DFT results

Crystal, Symmetry, System, expt., Theory, Remark, Result
delta-WN, P-6m2, -, WN (phase not stated): Young's modulus 390 GPa (single crystal), PET-OMAD-S (machine-learned potential), -, arithmetic mean of the Voigt and Reuss shear moduli 116.8 GPa; Hill-averaged Young's modulus 316.3 GPa; elastic constant C11 554.3 GPa; elastic constant C12 214.3 GPa; elastic constant C13 286.3 GPa; elastic constant C33 571.2 GPa
Mg₂NaRbSb₂, #99, -, -, SG4, doubtful, orientationally averaged effective hole mass (harmonic average) 0.477 m_e
PbSnMg₂S₂Se₂, #8, under uniaxial strain of +2% in the [001] direction, -, PBE0-1/3, -, calculated lowest direct band-gap energy E_dir 2.908 eV
Ba2SrNb2O8, R-3m, -, -, DFT (PBEsol), -, calculated band gap Eg 4.39 eV
HfZr₂Pb₃O₉, #156, -, -, hybrid DFT (HSE06), -, calculated band gap Eg 4.20 eV
Ba3InO4F, I4/mcm, -, -, DD-r2SCANH, -, calculated band gap Eg 6.01 eV
LaTaSi, P4/nmm, -, -, rev-vdW-DF2, doubtful, density of states within about 0.2 eV of the Fermi energy 0.643 states/eV per atom
Ga₂InAlO₄F₄, #38, -, -, DFT (PBEsol), -, average high-frequency dielectric constant 3.157; directionally averaged long-wavelength refractive index 1.777